Formula, Case, Method, Remark, Result
Al(CH3)3Cl* + Cu* → Al(CH3)2Cl* + Cu(CH3)* on θ-CuAl2(101) with mixed Al/Cu termination, -, harmonic transition-state theory on rev-vdW-DF2, "this method missed its lab check on barriers; the barrier may be too low, as DFT didn't follow the whole path", "300 °C reverse rate constant per site at unit coverages, log10(k/s⁻¹) 5.2"
pristine monoclinic ZrO2(-111), "N atom (bonded to 2 C and Ti, and to Zr of the surface; one of 2 alike) of intact adsorbed Ti(NMe2)4, adsorbate coverage of 0.75 per nm²", PBEsol ΔSCF on r2SCAN+rVV10 geometries, not checked against measurements, N 1s core-level shift with respect to N bound to 2 C and Ti in gaseous Ti(NMe2)4 -0.18 eV